Simulation summary

Task: estimate the r²SCAN result for Sb substituting for B in CuBS2 (I-42d) (1 in 8).
Answer: substitution energy 3.35 eV

Task: estimate the rev-vdW-DF2 result for a 2D sheet of Hf2ZrTaS8 (C2/m, #12) (2-layer-thick film).
Answer: calculated band-gap energy 0.00 eV

Q: What does r²SCAN give for Tl substituting for In in InSnBi (F-43m) (1 in 8)?
A: The cell parameter a is 7.419 Å, the ⟨d_NN⟩ (dopant site, 4-fold coordination) is 3.266 Å and the ΔV_atom/V_atom is 0.448 %.

Task: estimate the r²SCAN result for S replacing P (S_P) in Ti8C3P2N3 (P-3m1, #164) (16.7% S-doped).
Answer: cell parameter a 3.098 Å, unit-cell edge length c 21.22 Å, ⟨d_NN⟩ (dopant site, 6-fold coordination) 2.497 Å and ΔV_atom/V_atom -0.038 %

Q: What does HSE03 give for the (0001) surface of hexagonal HoH3O3 (3.5 Å thick layer)?
A: The electron affinity is 1.20 eV.

Q: What does mBEEF give for the (110) surface of V5Cr4 (I4/mmm) (6.1 Å film) (remark: doubtful: it includes the strain energy of another functional's geometry)?
A: The surface energy γ is 2.99 J/m2.

Q: What does HSE give for Ge replacing O (Ge_O) (site 1 of 4) in Ba2ZnO3 (C2/c, #15) (1 of 12 replaced)?
A: The ⟨d_NN⟩ (dopant site, 2-fold coordination) is 2.182 Å and the ΔV_atom/V_atom is 10.65 %.

Task: estimate the PBEsol+DMFT result for Co replacing Fe (Co_Fe) (site 1 of 3) in Fe6Pt3PdNi2 (P4/mmm, #123) (16.7% Co-doped).
Answer: largest long-lived d-shell local moment in the paramagnetic state 2.615 μB and largest instantaneous d-shell moment m_inst 2.829 μB

Q: What does r²SCAN give for a neutral Ru antisite on the Pt site (Ru_Pt) in HfRuPtSi2 (I-4m2, #119) (45 atoms per supercell)?
A: The average nearest-neighbor outward relaxation at the defect site is -0.064 Å and the maximum atomic displacement in the host lattice is 0.079 Å.

Task: estimate the GGA-PBEsol result for Hf2FePtSb2 (I-42d, #122) (remark: doubtful).
Answer: m_e* 1.83 m0

Task: estimate the r²SCAN result for a neutral Pd antisite on the Au site (Pd_Au) (site 1 of 2) in MnPd12Au3 (P4/mmm, #123) (32-atom supercell, referenced to the pure elements).
Answer: defect formation enthalpy ΔH_f 0.29 eV

Task: estimate the HSE result for a neutral Co vacancy (V_Co) in Co2GaGe2 (P-3m1, #164) (30-atom supercell, referenced to the pure elements) (remark: doubtful: it includes the strain energy of another functional's geometry).
Answer: defect formation enthalpy ΔH_f 0.15 eV